Simulation summary

trigonal RbKPb2Bi2 (space group P3m1) was studied in rev-vdW-DF2 (remark: doubtful: it includes the strain energy of another functional's geometry), where its ΔHf equals -0.25 eV per atom.